DFT results

r²SCAN predicts that L10 TiAl(111) with one adsorbed F atom per cell (111 Å² surface cell) has a mean length of the Ti–F bonds joining the added atoms to the substrate of 1.99 Å.